When Li2Ti2CO2 [R-3m] is calculated with r2SCAN+rVV10, the α_sol (flat surface) is 49 %, the negative of the ratio of the real to the imaginary part of the permittivity at 633 nm is 0.00 and the reflectivity at 633 nm is 41 %.

When CaRh2P2 [I4/mmm] is calculated with r2SCAN, the α_sol (flat surface) is 48 %, the negative of the ratio of the real to the imaginary part of the permittivity at 633 nm is 0.02, the reflectivity at 633 nm is 53 % and the VLT of a 10 nm film is 32 %.